First-principles data

Within optPBE-vdW, CuNiSi4 (R-3m, #166) is found to have a ΔEf of 0.0 eV per atom.
CrB-type GeY (Cmcm, #63) (sheared by +2.4% between the [010] and [100] axes) was studied in GGA-PBEsol (remark: without LO-TO splitting), where its highest-frequency Γ mode without LO–TO splitting equals 212 1/cm.
InMg2 (P-62m, #189) was studied in HSE12 (remark: doubtful), where its electronic density of states near the Fermi level (within about 0.2 eV) equals 0.263 states/eV per atom.
Within r2SCAN+SOC, CaPtAuIn (R3m) is found to have a volume per atom of 22 Å³/atom.